[r2SCAN+rVV10] P63/mmc Mg(0001) on R-3m Bi(0001): work of separation (WoS) = 0.603 J m-2, smallest cross-interface atomic separation = 2.95 angstrom, contact potential difference (CPD) = -0.247 eV